amorphous InGaZnO4 of low density (5.53 g/cm³), O atom (bonded to 1 In, 1 Ga and 1 Zn at 1.79 to 2.16 Å), defect-free, quenched sample 6 by LAK on r2SCAN geometries (remark: such values missed their lab check; a learned potential made the glass) => ¹⁷O quadrupole coupling constant (C_Q) -5.04 MHz